Computed values

La$_4$Ga$_6$O$_{15}$ (No. 46) | DFT-PBEsol | formation energy -2.59 eV/atom